DFT-HSE06 run on monoclinic O2 Te1 in C2/c, (100) facet, outermost layer O, subsurface Te, from the bulk band edges finished: E_vac − E_VBM = 7.58 eV